Calculated properties

PBEsol ΔSCF on r²SCAN+rVV10 geometries gives a C atom (in C2H6Al; bonded to 3 H and Al) of reacted AlMe3 (split into C2H6Al (on O and Ru) and CH3 (on Ru)) on Ru(0001), with a quarter layer of O in hcp hollows (2×2) (coverage 0.99 per nm²) (remark: its lab check passed, but had no case like this; other products may be lower) a core-level C 1s binding energy (from the Fermi level, calibrated to one measured line) of 283.53 eV. PBE0-D3(BJ)//ωB97X-D3(BJ) gives gaseous BF2Cl (name: chlorodifluoroborane) a vertical ionization energy of 12.79 eV and an adiabatic ionization energy of 12.40 eV. LAK + Boltzmann transport with a constant relaxation time gives MgLu2Ge2 in P4/mbm, No. 127 (crystal structure from r2SCAN) (remark: the same calculation in r2SCAN missed its lab check on Hall coefficients for a constant mean free path) an ordinary weak-field Hall coefficient at 295 K (negative if electron-like) (field along a) of -1.09 ×10⁻¹⁰ m³/C, an ordinary weak-field Hall coefficient at 295 K (negative if electron-like) (field along c) of 15.0 ×10⁻¹⁰ m³/C and an ordinary weak-field Hall coefficient at 295 K (negative if electron-like) (averaged over directions) of 4.29 ×10⁻¹⁰ m³/C. transition-state theory on PBE0-D3(BJ) predicts that the gas-phase reaction TaCl4(OEt) → TaCl4(OH) + C2H4 (remark: not checked against measurements) has a log10 of the high-pressure rate constant in s⁻¹ (200 °C) of -9.5, a log10 of the high-pressure rate constant in s⁻¹ (300 °C) of -5.4 and a log10 of the high-pressure rate constant in s⁻¹ (400 °C) of -2.5. rev-vdW-DF2//r²SCAN+rVV10 gives the reaction O-H* + HfCl4 → O-HfCl3* + HCl at a full inhibitor layer of (dimethylamino)trimethylsilane (bound by SiMe3(NMe2) + H* → SiC3H9* + C2H7N; 2.7 per nm²), less one molecule per cell, on amorphous WO3 with 4.1 OH per nm² (a model of tungsten's native oxide) (1.46 nm² cell) (remark: not checked against measurements; from a constrained structure, not a true saddle; one patch of a glass that a learned potential made) a transition-state energy (relative to the separated reactants) of 0.77 eV, an activation barrier (from the adsorbed state) of 1.71 eV and a shift of the transition-state energy by the inhibitor (inhibited less uninhibited surface, each at its best site) of 1.37 eV. DFT-r2SCAN gives an interstitial H atom in wurtzite gallium nitride in P63mc, No. 186 (charge -1, C3v symmetry, atom: the defect's H, with 3 Ga as neighbours) a single-atom (Einstein) wavenumber (stiffest axis, with all other atoms held) of 1444 cm-1, a single-atom (Einstein) wavenumber (middle axis, with all other atoms held) of 1429 cm-1 and a single-atom (Einstein) wavenumber (softest axis, with all other atoms held) of 1229 cm-1. r²SCAN+rVV10 predicts that the 8-cation-layer unsupported (010) slab of polar Pmn2_1 HfO2 (orientation given in the axes of a 3.4 × 5.1 × 3.8 Å cell, both faces clean) (remark: not checked against measurements; it may have no barrier to the lower form; only metastable) has a polar displacement in the film's middle as a share of the bulk's (along the bulk's direction) of 59 %, a polar displacement of the cations relative to the anions in the film's middle (in-plane magnitude) of 0.186 Å and a polar displacement of the cations relative to the anions in the film's middle (out-of-plane magnitude) of 0.002 Å. DFT-HSE06 gives In on Si's site next to In on Si's site in diamond cubic Si in Fd-3m (charge -1, spin 1/2, about D3d symmetry, nucleus: Si with 3 Si at 2.33 to 2.34 Å and 1 In at 2.51 Å, 2.51 Å from the atom with the most spin, mean of 6 alike) (remark: the isotropic part lacks core polarization) an isotropic ²⁹Si hyperfine coupling a of -4.25 MHz and an axial ²⁹Si hyperfine coupling b (A∥ = a + 2b) of -2.85 MHz. a collision-limit estimate on ωB97M(2)//PBE0-D3(BJ) gives the gas-phase reaction PbEt3 → PbEt2 + Et (remark: not checked against measurements) a log10 of an upper bound on the high-pressure rate constant in s⁻¹ (200 °C) of 9.1, a log10 of an upper bound on the high-pressure rate constant in s⁻¹ (300 °C) of 10.9 and a log10 of an upper bound on the high-pressure rate constant in s⁻¹ (400 °C) of 12.1. r²SCAN on r²SCAN+rVV10 geometries gives a surface Ti atom (bonded to 8 Si, and to Cl of the adsorbate; 0.1 Å above the adsorbate-free surface's top heavy atom) beside reacted SiMe3Cl (split into C3H9Si (on Si and Ti) and Cl (on Ti)) on clean (001)-oriented C54 TiSi2 surface (coverage 0.64 × 10¹⁴ cm⁻²) (remark: the thin slab distorts; the surface is metastable, as it has a lower form; other products may be lower) a Bader charge of Ti (ground state) of 1.39 e and a Bader charge of Ti (with the core hole, counting its charge) of 0.98 e. r²SCAN with semicore states gives an O atom (bonded to 1 Ga and 2 Zn at 1.81 to 1.94 Å) in low-density a-InGaZnO4 (ρ = 5.53 g/cm³) (quenched structure 8, no defects) (remark: such values missed their lab check; a learned potential made the glass) a quadrupole coupling C_Q of ¹⁷O of 4.36 MHz. r²SCAN+rVV10 predicts that polar orthorhombic (Pca21) HfO2 with Sc on 6.25% of the cation sites and compensating vacancies on 1.56% of the O sites ((111) film at 0% biaxial strain, one quasi-random Hf30Sc2O63 cell, single domain, axis 1 the long one and 3 along the polarization as counted from fluorite) (remark: not checked against measurements) has an elastic constant C11 of 397 GPa, an elastic constant C22 of 405 GPa, an elastic constant C33 of 406 GPa, an elastic constant C23 of 134 GPa, an elastic constant C13 of 119 GPa and an elastic constant C12 of 156 GPa. r²SCAN+rVV10 predicts that a full inhibitor layer of trimethoxy(phenyl)silane (bound by SiPh(OMe)3 → SiC9H13O3* + ½ H2) on bare Cu(111) (1.48 nm² cell, 2.0 molecules per nm²) (remark: the full layer is unfavourable at 200 °C and 100 Pa; this layer may not form) has a work function of 3.17 eV. r²SCAN ΔSCF on r²SCAN+rVV10 geometries gives a C atom (bonded to 3 H and Si; C-Si 1.84 Å) of intact adsorbed SiMe2(NMe2)2 on amorphous Al2O3 with 7.2 OH groups/nm² (coverage 0.90 × 10¹⁴ cm⁻²) (remark: its lab check passed, but had no case like this; one small patch, and a learned potential made the glass; the surface is metastable, as it has a lower form) a core-level C 1s binding energy (from the vacuum level of the adsorbate-free surface, calibrated to one measured line) of 289.65 eV. optB88-vdW//rev-vdW-DF2 gives W–CH3C(CH2)(CH3)N bond cleavage in adsorbed W(CH3C(CH2)(CH3)N) on W(110), with both fragments staying adsorbed (remark: this method puts whole depositions too far uphill) a reaction energy (each species adsorbed separately) of -0.22 eV. DFT-HSE06 gives V_O–2H complex near the interface of a-HfO2 on a-SiO2 (in the amorphous HfO2, 0.3 Å away from interface 1) (remark: one site in one model; a lower structure may be missing; not checked against measurements) a passivation reaction energy (negative if exothermic) exchanging atoms with H2 molecules (Fermi level at mid-gap of amorphous HfO2) of 0.03 eV. DFT-r2SCAN predicts that antipolar orthorhombic HfO2 (space group Pbca) in which vanadium substitutes for 3.12% of the cations and nitrogen for 1.56% of the anions (cell and ions relaxed to zero stress, single Hf31VO63N SQS cell) (remark: not checked against measurements) has an energy relative to the polar Pca21 phase of -11.1 meV per formula unit. r²SCAN with semicore states gives a Ga atom (bonded to 4 O at 1.81 to 1.89 Å) in a-InGaZnO (In:Ga:Zn = 1:3:2) (quenched structure 5, no defects) (remark: such values missed their lab check; a learned potential made the glass) a quadrupole coupling C_Q of ⁷¹Ga of 22.9 MHz. HSE06 on r²SCAN geometries gives an O atom (bonded to 4 In; 2.31 Å from the defect) at interstitial H (charge +1; as a hydroxyl; nearest metals In at 2.5 Å, In at 2.6 Å, In at 2.8 Å, Ga at 3.1 Å and In at 3.1 Å) in a-InGaZnO (In:Ga:Zn = 4:1:1) (remark: such values missed their lab check; a learned potential made the glass) a quadrupole coupling C_Q of ¹⁷O of 1.55 MHz. optB88-vdW//rev-vdW-DF2 gives an adlayer of N(CH3)2 on Si-terminated NbSi2(10-12) (1.53 nm² cell) (remark: not checked against measurements; the surface itself rearranges) a mean formation energy per adsorbate (4.6 per nm², against CH4(g), NH3(g) and H2(g)) of 0.97 eV, a mean formation energy per adsorbate (5.2 per nm², against CH4(g), NH3(g) and H2(g)) of 1.14 eV and a mean formation energy per adsorbate (5.9 per nm², against CH4(g), NH3(g) and H2(g)) of 1.34 eV. PW6B95-D3(BJ)//ωB97X-D3(BJ) predicts that the pre-reaction complex for RuO4 + Si(NH2)(OSiH3)3 → RuO3(OSi(OSiH3)3)(NH2) in the gas phase (singlet; second reactant: a molecular model of an amino group on oxide; surface modeled: silicon oxynitride) (remark: not checked against measurements) has an enthalpy at 298 K relative to the separated reactants of -24.6 kJ/mol. rev-vdW-DF2 gives PF adsorbed on Si-terminated PtSi(011) (axes b < a < c) a shortest bond from adsorbate P to surface Si of 2.26 Å, a shortest bond from adsorbate P to surface Pt of 2.49 Å and a F-P bond length within the adsorbate of 1.64 Å. HSE06 (partly with r²SCAN force constants) + T-matrix and Boltzmann transport predicts that an interstitial B atom in zinc-blende aluminum arsenide (charge +1, defect conc. 1E20 cm-3, w/o free-carrier scattering) (remark: the same calculation in r2SCAN missed its lab check on dopants that give free carriers; the defect's scattering is probably a little low; from a small supercell, whose images affect the defect strongly) has a mean phonon-defect scattering rate (0.5 THz) of 0.060 ns⁻¹, a mean phonon-defect scattering rate (1 THz) of 1.5 ns⁻¹, a mean phonon-defect scattering rate (1.5 THz) of 24 ns⁻¹, a mean phonon-defect scattering rate (2 THz) of 190 ns⁻¹, a mean phonon-defect scattering rate (3 THz) of 67 ns⁻¹ and a mean phonon-defect scattering rate (4 THz) of 58 ns⁻¹. PBEsol ΔSCF on HSE06 geometries predicts that an Al atom (bonded to 3 O at 1.81 to 1.84 Å and 1 Hf at 2.90 Å; 1.6 Å from the defect's centre; 1.2 Å into the amorphous Al2O3 from the interface) at an O vacancy (charge 0; 0.5 Å into the amorphous Al2O3 from the interface) in a stack of all-amorphous HfO2-on-Al2O3 stack (remark: atoms' shifts narrowly missed their lab check; one small model of the interface; the frozen core made Al's shifts 12% off in test molecules) has a core-level Al 2p binding-energy shift (relative to the same atom without the defect) of -1.12 eV, an initial-state part of the Al 2p shift (relative to the same atom without the defect) of -0.58 eV and a final-state (screening) part of the Al 2p shift (relative to the same atom without the defect) of -0.54 eV. r²SCAN-D4//ωB97X-D3(BJ) predicts that Cl⁺ fragment ion production via e⁻ + SnCl2 → SnCl + Cl⁺ + 2e⁻ in the gas phase (remark: not checked against measurements) has a thermochemical threshold energy at 0 K of 17.00 eV. HSE06 on r²SCAN geometries predicts that an O atom (bonded to 2 Ga and 1 Zn; 2.77 Å from the defect) at an O vacancy holding one H (charge +1; as H on metal; the missing O was bonded to 2 Ga and 2 Zn; nearest metals Ga at 1.9 Å, Zn at 2.0 Å, Zn at 2.3 Å, Ga at 2.4 Å and Ga at 3.2 Å) in amorphous GaZnO_x (Ga/Zn = 5/1) (remark: such values missed their lab check; a learned potential made the glass) has a quadrupole coupling C_Q of ¹⁷O of 5.87 MHz. CCSD(T)//ωB97X-D3(BJ) gives gaseous Pb(OH)2 (name: dihydroxolead) (remark: not checked against measurements) a vertical ionization energy of 10.11 eV, an adiabatic ionization energy of 9.64 eV, a vertical electron affinity of 0.46 eV, an adiabatic electron affinity of 0.72 eV and an anion vertical detachment energy of 0.99 eV. detailed balance with unit sticking on optB88-vdW//rev-vdW-DF2 gives SiCl3I on Si-terminated TiSi(210) (b < c < a setting) (remark: the same calculation in rev-vdW-DF2 missed its lab check on binding energies) a log10 of the desorption rate constant in s⁻¹ (200 °C) of 7.4, a log10 of the desorption rate constant in s⁻¹ (300 °C) of 8.9 and a log10 of the desorption rate constant in s⁻¹ (400 °C) of 9.9. rev-vdW-DF2//r²SCAN+rVV10 predicts that the ligand transfer O* + TiF4 → O-TiF3* + F*, which hands F to a top Zn atom (originally bonded to 3 O) on clean wurtzite ZnO(10-10) surface (lateral cell area of 1.34 nm²) (remark: not checked against measurements; a higher saddle may lie on the way; the ligand ends on another atom; the saddle may be that of another motion) has an activation barrier (from the adsorbed state) of 0.83 eV, a transition-state energy (relative to the separated reactants) of -1.02 eV and a reverse barrier of 0.83 eV. HSE06 on r²SCAN+rVV10 geometries gives polar orthorhombic (Pca21) HfO2 with Al on 6.25% of the cation sites and compensating vacancies on 1.56% of the O sites, with the dopants filling adjacent cation planes in turn, normal to the polar phase's c axis (stress-free, Hf30Al2O63 cell, uniform polarization reversal through the tetragonal structure) (remark: the tetragonal structure is distorted) a calculated band gap (at the transition state) of 5.79 eV. RPA@PBEsol//r²SCAN+rVV10 predicts that SiH4 adsorbed on unsupported graphene (not dissociated, surface concentration 0.77E14 cm-2) (remark: not checked against measurements) has an adsorption energy (negative if bound) of -0.19 eV. r²SCAN+rVV10 gives the reaction Si2H6(g) → SiH3* + SiH3* (dissociative adsorption; the two halves go to neighbouring atoms of two dimers in one row) at whichever two nearby dimer atoms give the lowest path (bare Ge and bare Ge) on clean germanium-terminated silicon (001) surface, 2×1 (2.36 nm² slab cell) a zero-point correction to the activation barrier (from the adsorbed state) of -0.03 eV, a zero-point correction to the transition-state energy (relative to the separated reactants) of -0.02 eV, a zero-point correction to the adsorption energy before reaction of 0.02 eV and a zero-point correction to the reaction energy (from the separated reactants to the product) of 0.05 eV.